Formula & Space group & System & Theory & Result & experiment \\
\hline
YSc2In3N6 & C2/m & +0.5% biaxial strain in the (010) plane & revTPSS & calculated band gap 1.82 eV & - \\
Sc2YLuO6 & Imm2 & - & DFT (r2SCAN) & calculated band gap 4.02 eV & - \\
AlNbZr2H6 & Amm2 & at 1.5 GPa & rVV10 & density of states N(E) averaged over approximately E_F ± 0.2 eV 0.297 states/eV per atom & - \\
AlBPSb & R3m & - & PET-OMAD-S (machine-learned potential) & B_0 87 GPa & - \\
PdSr2O3 & Immm & +1.5% (100) biaxial strain & DFT-PBEsol & strain energy E_s 5.876 meV atom⁻¹; average in-plane stress (σ_xx + σ_yy)/2 (tensile > 0) 4.396 GPa & - \\
Ti5Zr & P-6m2 & external pressure of 10 GPa & DFT-PBEsol & lattice parameter a 2.865 Å; unit-cell parameter c 13.78 Å; crystal density 5.604 g/cm³; mean NN distance 2.769 Å; shortest bond length from Zr to its first coordination sphere 2.865 Å; d_max from Zr to its first coordination shell 2.979 Å & - \\
tetragonal strontium hafnium oxide & I4/mcm & - & SevenNet-0 (machine-learned potential) & heat of formation -3.43 eV per atom & SrHfO3 (Pnma): formation enthalpy -426.26 kcal/mol (298 K) \\
InCr2Sr3O8 & Pmm2 & - & DFT (r2SCAN) & highest spin magnetic moment among all atomic sites 2.350 μB & - \\
MnKTlF4 & I4mm & - & DFT-PBEsol & heat of formation -2.21 eV per atom & - \\
GeSi5N8 & Pm & +1.5% uniaxial strain along [010] & DFT-PBE & lattice parameter a 7.696 Å; b lattice parameter 2.999 Å; unit-cell parameter c 7.719 Å; crystal density 3.490 g/cm³; mean NN distance 1.751 Å; shortest bond length from N to its first coordination sphere 1.726 Å & - \\
AlCo2Ta & P4/mmm & - & DFT-PBE & C13 149.4 GPa; C33 299.1 GPa; C44 115.0 GPa; ħω_p (directional average) 5.080 eV; ħω_p,ab 4.901 eV; bare c-axis plasma frequency ω_p,c 5.421 eV & - \\
W4S7Se & Pm & - & DFT-PBE & calculated band gap 0.87 eV & - \\